Calculated properties

With r²SCAN, we obtain for Zr6AuGa (Pm-3, cubic) a Zr 4d projected DOS at the Fermi level (states/eV per Zr atom) of 1.07, an Au 5d projected DOS at the Fermi level (states/eV per Au atom) of 0.084, a Ga 4s projected DOS at the Fermi level (states/eV per Ga atom) of 0.032 and a Ga 4p projected DOS at the Fermi level (states/eV per Ga atom) of 0.14.